Simulation summary

At the r2SCAN on HSE06 geometries level, the Si–Si complex (Si_Hf–Si_Hf) in HfSiO4 (I4_1/amd, tetragonal) (charge +2, spin 1, about C1 symmetry, nucleus: Si with 4 O at 1.60 to 1.71 Å, part of the defect, 7.06 Å from the atom with the most spin) (remark: the isotropic part lacks core polarization) shows an isotropic HFCC of ²⁹Si of -0.01 MHz and an anisotropic part b of the silicon-29 hyperfine interaction (where A∥ = a + 2b) of -0.05 MHz.
According to BEEF-vdW on rescaled rev-vdW-DF2 geometries, substitutional Sn at the Si site 5.0 Å below the Si/Ti-terminated TiSi(210) surface (axes b < c < a) (remark: the same calculation in rev-vdW-DF2 missed its lab check on pure metals) has a substitution energy referenced to solid α-Sn and solid Si of 2.15 eV.
According to RPBE on rescaled rev-vdW-DF2 geometries, outward H diffusion at Cu(100) (the most weakly bound atom of an adsorbed layer of 15.4 H atoms/nm² (9 per cell), with the others left on the surface, from its most stable site 2.15 to 4.3 Å deep to that up to 2.15 Å deep) (remark: not checked against measurements; metastable, as a structure with another adatom moved lies lower; the saddle leads to a state with another adatom moved) has an overall activation barrier Ea (not ZPE-corrected) of 0.20 eV.
At the r2SCAN+rVV10//rev-vdW-DF2 level, Al(CH3)Cl2 adsorbed on Rh(100) (remark: the same calculation in rev-vdW-DF2 missed its lab check; some starts fell apart, so it may be short-lived) shows an E_ads (negative if bound) of -2.74 eV and a formation energy taking Al(s), CH4(g), HCl(g) and H2(g) as the reference states of -4.28 eV.
At the LAK on r2SCAN geometries level, ZnO:Sc (P6_3mc, N_Sc = 5.9×10²⁰ cm⁻³, substitutional on 1.39% of the Zn sublattice) (periodic array of neutral dopants, at the undoped r2SCAN lattice, no spin-orbit coupling) (remark: not checked against measurements) shows a Fermi level relative to the conduction band minimum of the undoped host at the same electron concentration with a jellium background of 0.836 eV.
According to rev-vdW-DF2, the reaction HfCpCl3* + H* → HfCl3* + CpH* on Si-terminated HfSi(210) (axes b < c < a) (remark: this method puts whole depositions too far uphill) has a reaction energy with each species adsorbed separately of 0.60 eV.
According to binary-encounter-Bethe (BEB) theory on G0W0 levels//ωB97X-D3(BJ), gaseous 1,4-C6H4(NH2)2 (name: 1,4-diaminobenzene) (remark: not checked against measurements) has a total electron impact ionisation cross-section at 50 eV of 18.8 Å², a total electron impact ionisation cross-section at 70 eV of 19.8 Å², a total electron impact ionisation cross-section at 100 eV of 19.2 Å², a total electron impact ionisation cross-section at 200 eV of 15.2 Å², a total electron impact ionisation cross-section at 500 eV of 8.89 Å² and a total electron impact ionisation cross-section at 1000 eV of 5.38 Å².
At the r2SCAN on r2SCAN+rVV10 geometries level, the reaction As-Se + HF → As-F + H-Se of one molecule with one As-Se bond in amorphous As2Se3 (at one 2.41 Å bond picked for a low transition state, with the attacked As bonded to 3 Se, and the leaving Se to 2 As at an angle of 89° to the bond) (remark: the same calculation in r2SCAN+rVV10 missed its lab check on reaction energies; a learned potential made the glass) shows a ΔE_rxn (vs. free molecule + empty glass, negative = favourable) of 0.28 eV.
At the r2SCAN with a full core hole level, an O atom (neighbours Ga at 1.85 Å (which has 3 O), Zn at 1.93 Å (5 O), In at 2.07 Å (5 O); 2.33 Å from the defect) at an O vacancy (charge 0; the missing O was bonded to 1 In and 2 Ga; nearest metals Ga at 1.1 Å, Ga at 1.7 Å, In at 2.6 Å, In at 3.0 Å and Zn at 3.3 Å) in amorphous indium gallium zinc oxide with an atomic ratio of In:Ga:Zn = 2:1:1 (1 eV broadening, energy scale calibrated to ZnO's measured peak) (remark: not checked against measurements; a learned potential made the glass) shows a peak absorption cross section at the oxygen K edge (1st peak out of 5) of 0.47 Mb, a X-ray absorption cross-section σ at the 2nd of 5 O K-edge peaks of 0.95 Mb, a maximum cross-section of the 3rd of 5 peaks in the O K-edge absorption spectrum of 0.74 Mb, a cross section at the 4th of 5 maxima in the O K-edge XANES of 0.82 Mb and a cross section at the 5th of 5 maxima in the O K-edge XANES of 0.46 Mb.
At the ωB97M-V/C-PCM//B3LYP-D4 level, the aqueous reaction HOCl + H16OSi10 (SMILES O[Si]12[SiH2][SiH]3[SiH2][SiH]([SiH2][SiH]([SiH2]3)[SiH2]1)[SiH2]2) → HCl + H16O2Si10 (SMILES O[Si]12O[SiH2][SiH]3[SiH2][SiH]([SiH2][SiH]([SiH2]3)[SiH2]1)[SiH2]2) (undissociated molecules at 1 mol/L in pure water, no explicit solvent) (remark: checked against only a few measurements) shows a G(products) − G(reactants) at 25 °C of -419.6 kJ/mol.
At the HISS level, a Cl substitutional on O (Cl_O) in monoclinic ZrO2 (on the O site with 3 Zr neighbours at a mean 2.09 Å, net spin 1 μB at charge 0 and 0 μB at charge -1) (remark: a lower electronic state was found; such values missed their lab check) shows an optical ionization energy (vertical) for electron detrapping from charge -1 of 0.88 eV.
At the HSE06 level, the Mg–Sc complex (Mg_Si–Sc_Si) in 4H-SiC (in its lowest form at each charge) (remark: the spin is unsure; not checked against measurements) shows a relaxation volume at charge -1, Fermi level at the top of the valence band of 16.7 Å3, a relaxation volume for q = -1, EF at the CBM of 16.3 Å3, a dE_f/dε_∥ ((001) biaxial strain, tension positive, charge state -1, EF = E_VBM) of -484 meV/%, a strain derivative of the defect formation energy for uniaxial stress along [100] (tensile strain positive), charge state -1, EF at the VBM, minimum over defect orientations of -217 meV/% and a strain coefficient of the formation energy (tension positive) for uniaxial loading along [100] with free lateral relaxation, most positive over orientations, charge -1, Fermi level at EV of -157 meV/%.
According to r2SCAN+rVV10, the reaction N2H4 → NHNH2* + H* (dissociative adsorption) on bare anatase TiO2(101) (1.16 nm² cell) has a H–O interatomic distance for the new bond in the product structure of 0.98 Å and a N–Ti interatomic distance for the new bond in the product structure of 2.00 Å.
According to PBEsol on r2SCAN geometries, a Cd substitutional on C (Cd_C) in Ta2C (P-3m1, trigonal) (rich limits set by the pure elements or spontaneous vacancies, ignoring other compounds) (remark: not checked against measurements) has a dissolution energy of Cd from bulk Cd (Ta-rich) of 7.33 eV and a dissolution energy of Cd from bulk Cd (C-rich) of 9.33 eV.
At the optB88-vdW//rev-vdW-DF2 level, the reaction HCOOH* → HCO* + OH* on Ir(111) precovered with 1.9 hfac per nm² (1.61 nm² cell, hfac: hexafluoroacetylacetonate) (remark: not checked against measurements; the layer rearranges into a higher form than its reference, and a lower one may exist) shows a reaction energy with each species adsorbed separately of 0.18 eV.
At the r2SCAN with a full core hole level, an O atom (neighbours Ga at 1.84 Å (which has 4 O), Zn at 1.94 Å (4 O), Zn at 2.20 Å (5 O), Zn at 2.40 Å (5 O); 3.26 Å from the defect) at an O vacancy (charge +2; the missing O was bonded to 2 In and 2 Zn; nearest metals Zn at 2.4 Å, In at 2.6 Å, Zn at 2.6 Å, In at 2.7 Å and In at 3.3 Å) in amorphous indium gallium zinc oxide with an atomic ratio of In:Ga:Zn = 5:1:3 (remark: such values missed their lab check; a learned potential made the glass; includes a lasting rearrangement of the glass) shows an O K-edge XAS onset shift vs. the same atom in the defect-free structure of -0.17 eV and a centre-of-gravity shift of the O K-edge absorption spectrum with respect to the same atom in the defect-free cell of 0.02 eV.